Computed values

Crystal, Symmetry, Theory, Result
Lu3NiRh2, P4/mmm, r2SCAN meta-GGA, bulk modulus B0 123 GPa
CdPd12Ti3, P4/mmm, BEEF-vdW, magnetic moment 0.0 μ_B/atom
LaSbS3, P2_1/c, DD-RSH-CAM with spin-orbit coupling, theoretical difference between the lowest direct and fundamental band gaps (E_dir − Eg) in DD-RSH-CAM 0.25 eV
MoSe2, P6_3/mmc, HSE06+D3, volume per atom 19 Å^3/atom